DFT results

compound	space group	method	remark	energy of mixing from NiCuC4N4 and NiAgC4N4 in the Cmcm structure [meV/atom]
Ni2CuAgC8N8	Amm2	PET-OMat-S+D3(BJ) (machine-learned potential)	doubtful: the cell and its end members may not have kept one structure	12.29